Computed values

Formula  Symmetry  Functional  Electrons per atom (filled shells, Sc 3d)  Electrons per atom (filled shells, In 5s)  Band centre from the Fermi level (filled shells, In 5s) [eV]  Electrons per atom (filled shells, In 5p)  Band centre from the Fermi level (filled shells, In 5p) [eV]  Electrons per atom (filled shells, C 2p)
Sc4InC2Bi  P-6m2, No. 187  DFT (r2SCAN)  1.7  1.3  -4.96  2.3  -1.89  3.5